Simulation summary

* fluorinated α-Al2O3(0001), with 15.3 bridging F per nm², recoil ejection of Al from the surface, kick along the outward normal to the Al atom, which has 6 Al-O bonds to the surface and lies 2.89 Å below the highest atom, 1.37 nm² cell at 0 K: r2SCAN molecular dynamics (remark: not checked against measurements) outward E_kin of AlF3 after escape (estimate for 16.96 eV recoil) 0.71 eV, outward E_kin of AlF3 after escape (estimate for 18.08 eV recoil) 1.63 eV, outward E_kin of AlF3 after escape (estimate for 23.34 eV recoil) 3.35 eV, outward E_kin of AlF3 after escape (estimate for 25.47 eV recoil) 3.49 eV
* reaction MoO2(acac)2* → MoO2(acac)* + acac* on Mo(110) precovered with 4.6 O per nm², 1.75 nm² cell, acac: acetylacetonate: optB88-vdW//rev-vdW-DF2 (remark: the same calculation in rev-vdW-DF2 missed its lab check on clean surfaces' barriers; DFT didn't follow the whole path; further bonds break past the saddle) E_TS − E_IS, with the adsorbed reactant as initial state 0.98 eV, E_a,app (from the gas-phase reactant) -4.50 eV, coverage-induced shift of the transition-state energy from its clean-surface value, both relative to the gas phase 1.42 eV
* amorphous Ga2O3, O atom (neighbours Ga at 1.84 Å (which has 4 O), Ga at 1.86 Å (5 O), Ga at 2.04 Å (5 O)), defect-free, quenched sample 5, 1 eV broadening, energy scale calibrated to ZnO's measured peak: r2SCAN with a full core hole (remark: such values missed their lab check; a learned potential made the glass) O K-edge absorption onset at a cross section of 0.25 Mb 532.68 eV, O K-edge XAS centroid (528–548 eV) 538.75 eV, E_peak (O K-edge XAS, peak 1 of 3) 534.5 eV, position of the 2nd of 3 oxygen K-edge absorption peaks 537.9 eV, position of the 3rd of 3 oxygen K-edge X-ray absorption peaks 540.5 eV
* amorphous gallium zinc oxide with an atomic Ga:Zn ratio of 1:1, O atom (bonded to 3 Ga and 1 Zn; to 2 Ga and 1 Zn without the defect; 3.58 Å from the defect) at an O vacancy (charge +2; the missing O was bonded to 2 Ga and 2 Zn; nearest metals Ga at 1.9 Å, Zn at 2.2 Å, Zn at 2.3 Å, Ga at 3.3 Å and Zn at 3.6 Å): r2SCAN (remark: not checked against measurements; a learned potential made the glass; includes a lasting rearrangement of the glass; without the cell's charged background, about 0.2 eV higher per unit of positive charge; with the core hole its sign may differ) initial-state O 1s core-level binding energy shift relative to the O average in the defect-free film 0.53 eV, O 1s BE shift (initial state only, same atom, defective minus pristine) 0.38 eV
* amorphous indium gallium oxide with an atomic In:Ga ratio of 1:2, O atom (bonded to 1 In and 2 Ga; to 3 Ga without the defect; 3.89 Å from the defect) at an O vacancy (charge 0; the missing O was bonded to 2 In and 1 Ga; nearest metals Ga at 1.6 Å, In at 1.7 Å, In at 2.7 Å, In at 2.9 Å and Ga at 3.4 Å): HSE06 on r2SCAN geometries (remark: such values missed their lab check; a learned potential made the glass; the sign means little, as η is near 1) C_Q(¹⁷O) -4.07 MHz
* α-cristobalite SiO2(101) with a single-silanol density of 4.9 nm⁻², band of the O-H stretch of weakly hydrogen-bonded OH bonded to Si (one mode per cell) at the reacting site after the step O-Mo(NMe2)3* → O-MoH(NMe2)2* + MeN=CH2 (earlier: Mo(NMe2)4 binds at O-H and loses NMe2 as HNMe2), 1.6 nm² surface cell: rev-vdW-DF2 (remark: not checked against measurements; the product may have lower forms) absolute IR intensity A per cell (E-field perpendicular to the surface) 190 km/mol
* wurtzite AlN [P63mc], Mg on Al's site next to Y on Al's site, charge +1, spin 1, about C1 symmetry, nucleus: Y with 5 N at 2.14 to 2.83 Å, part of the defect, 2.19 Å from the atom with the most spin: HSE06 (remark: the isotropic part lacks core polarization) A_iso(⁸⁹Y) -11.0 MHz, A_dip(⁸⁹Y) (A∥ = A_iso + 2A_dip) -7.24 MHz
* Al vacancy near the interface of pseudomorphic Al0.25Ga0.75N on GaN(0001), interface 1 (Ga-polar (0001) GaN vs Al0.25Ga0.75N), 4.2 Å into Al0.25Ga0.75N, 4 N nearest neighbours: HSE06 (remark: one site in one model; the defect moves or rebonds away from this site; this method missed its lab check; includes rebonding) vertical trap level above E_V of GaN, charge state +3 → +2 2.09 eV, ionic relaxation energy in charge state +2 after a vertical transition from charge state +3 1.19 eV, vertical trap level above E_V of GaN, charge state +2 → +3 -0.22 eV, ionic relaxation energy in charge state +3 after a vertical transition from charge state +2 1.12 eV, mass-weighted atomic displacement on charge capture or emission, ΔQ (+3/+2) 14.3 amu^½ Å
* Si dangling bond back-bonded to three Si atoms near the HfSiO4/Si(001) interface, 0.6 Å into the Si from interface 1, the upper (001) face of Si against HfSiO4, total charge +1, reaction: Si-H + H on an anion → bare Si + H2: r2SCAN + harmonic transition-state theory (remark: one path at one site in one model; the H2 is bound to the site; the reactants have a lower arrangement; only H's modes are counted, with one too many at the saddle; no tunnelling; the same calculation in HSE06 missed its lab check) factor by which the forward reaction is faster with hydrogen than with deuterium at 125 °C 2.1, factor by which the forward reaction is faster with hydrogen than with deuterium at 400 °C 1.4
* titanium diboride [P6/mmm, No. 191], Hf substitutional on Ti, chemical potentials bounded by the elemental phases or spontaneous vacancy formation, competing compounds not considered: r2SCAN (remark: not checked against measurements; may not be converged with the cell's size) defect formation energy of dissolved Hf, Ti-rich chemical potentials, bulk Hf reference 0.49 eV, defect formation energy of dissolved Hf, B-rich chemical potentials, bulk Hf reference -2.87 eV
* reaction acac* → CH3CCHC(CH3)O* + O* on Al/Cu-terminated η2-CuAl(001) (axes b < c < a), acac: acetylacetonate: harmonic transition-state theory on optB88-vdW//rev-vdW-DF2 (remark: the same calculation in rev-vdW-DF2 missed its lab check on barriers) log10 of the rate constant of the forward reaction in s⁻¹ at 200 °C 10.4, log10 of the rate constant of the forward reaction in s⁻¹ at 300 °C 10.6, log10 of the rate constant of the forward reaction in s⁻¹ at 400 °C 10.7, log10 of the reverse rate coefficient in s⁻¹ per surface site at 300 °C, for unit coverages of the reacting species 5.6
* the second intermediate in the aqueous cleavage of the W-O bond of WO2(OH)-OWO2OH (a cluster model of WO3) by HF2⁻ with NH4⁺, 3 further explicit waters, etchant at 1 mol/L, its parts already together, a path on which the metal first binds the new group; at this point: with the bond whole and a new group other than water on the metal: ωB97M-V/SMD//B3LYP-D4 WBI(W–O_leaving) 0.81
* F⁻-induced Si–Si bond scission in the silicon model cluster SiH2(SiH3)–SiH3 in water, 1 M etchant, 4 more waters treated explicitly, associative channel, distinct from the lowest-lying path found: ωB97M-V/C-PCM//B3LYP-D4 (remark: this method missed its lab check) ΔG‡ at 25 °C (maximum rise in G from the reactants or any prior minimum) 112.9 kJ/mol
* monoclinic P21/c Hf0.5Zr0.5O2 with 12.5% cation-site Tm doping and 3.12% of O sites vacant for charge compensation, fully relaxed, single Hf14Zr14Tm4O62 SQS: r2SCAN+rVV10 volumetric mass density 8.026 g/cm3, effective polar phonon frequency 338 cm⁻¹
* metal-ferroelectric-metal stack of (001)-oriented P4mm PbZr0.5Ti0.5O3 and Cr(001) electrodes at zero bias, 16 cation planes thick, ending in (Zr,Ti)O2 below and PbO above, ordered alloy, bcc Cr strained to fit the film, abrupt single-domain model, polarized toward the top interface: r2SCAN+rVV10 (remark: the same calculation in HSE06 missed its lab check; sensitive to spin) electron Schottky barrier height with polarization pointing away from the interface 0.52 eV, E_C − E_F at the interface that the polarisation points towards 0.36 eV, hole barrier height for polarization directed away from the interface 2.29 eV, hole SBH at the interface on the head side of the polarization vector 2.45 eV
* purple gold [Fm-3m, No. 225], Fe substitutional on Al: optB86b-vdW on r2SCAN geometries (remark: not checked against measurements) solution energy of Fe relative to bulk Fe and bulk Al 1.71 eV
* 4H-carborundum, Pd substitutional on Si, 4H polytype, charge +2, on the Si site with 4 C at 1.89 to 1.90 Å, atom: Si with 4 C at 1.87 to 1.90 Å, 3.1 Å from the defect: r2SCAN ground-state q_Bader(Si) 2.72 e, Δq_Bader(Si) relative to the pristine bulk -0.01 e
* rutile TiO2 [P42/mnm], Al on Ti's site next to F on O's site, charge 0: r2SCAN ⟨q_Bader⟩ over 3 O atoms at 3.0 Å from the defect centre -1.17 e, QTAIM charge of a single O atom 3.1 Å away from the defect centre -1.18 e, QTAIM charge of a single Ti atom 3.7 Å away from the defect centre 2.35 e, ⟨q_Bader⟩ over 2 O atoms at 3.7 Å from the defect centre -1.17 e, QTAIM charge of a single O atom 4.2 Å away from the defect centre -1.14 e, QTAIM charge of a single O atom 4.7 Å away from the defect centre -1.16 e
* adsorbate-free Rh(111), band of the rock of CH3 bonded to C (mixed with the twist of CH2 bonded to C and two Rh; the 3rd highest in wavenumber of 3 such; one mode per cell) at the reacting site before the step Et* + H* → C2H6 (earlier: C2H6 dissociates at a bond to H), 1.0 nm² surface cell: PBEsol (remark: not checked against measurements) absolute IR intensity A per cell (E-field perpendicular to the surface) 0.0 km/mol
* baddeleyite-type hafnium dioxide, oxygen divacancy (V(O)–V(O)), O sites: CN = 3 to Hf, d_avg = 2.08 Å, and CN = 3 to Hf, d_avg = 2.08 Å, M = 1 μB (q = +3), 0 μB (q = +2): HISS (remark: the pair isn't bound at some charges; such values missed their lab check) E_em^vert (e⁻ capture, initial q = +3) 1.56 eV, vertical absorption energy for exciting an electron from the defect at charge +2 to the conduction band 3.62 eV
* freestanding ZrO2 membrane with (011) faces and 12 cation layers, derived from the centrosymmetric Pbcn polymorph, 5.0 x 5.6 x 5.2 Å reference cell for hkl, uncovered surfaces: LDA on r2SCAN+rVV10 geometries (remark: not checked against measurements; the Pbcn crystal isn't quite a minimum; it may have no barrier to the lower form; only metastable) γ_surf (mean of both faces) 1.82 J/m2, ΔE vs. bulk monoclinic (P21/c) 562.3 meV per cation
* surface step Si3H8* + Br* → SiH3SiH2SiH2* + HBr* on Si-terminated tetragonal WSi2(112) with 6.4 Br per nm² already adsorbed, supercell area of 1.24 nm²: rev-vdW-DF2 (remark: this method missed its lab check on clean surfaces' barriers; the surface itself rearranges; the layer rearranges into a lower form than its reference; the layer has a lower arrangement that the search missed; the barrier may be too high, as the path starts above the reactants' lowest state; the layer rearranges into a higher form than its reference, and a lower one may exist) transition-state energy relative to the separately adsorbed products 0.87 eV
* indium(III) phosphide, Si–H defect pair (Si(In)–H(i)), charge 0, C3v symmetry, local vibrational mode: the 2nd highest of 7, a bend or wag of H across its bond to Si, 2-fold degenerate: r2SCAN harmonic vibrational frequency 899 cm⁻¹, vibrational wavenumber in the harmonic approximation using a cell with 64 sites and a single k point 907 cm⁻¹, harmonic frequency with the defect's H replaced by D 643 cm⁻¹
* cubic Y2O3 [Ia-3], Al on Y's site, on the Y site with 6 O neighbours at a mean 2.28 Å, net spin 2 μB at charge +2 and 1 μB at charge +1: DD-r2SCAN (remark: the host also self-traps holes; from an extrapolated curve; such barriers missed their lab check, and real ones can be far lower) hole capture barrier E_b (classical, CCD, initial charge state q = +1) 0.00 eV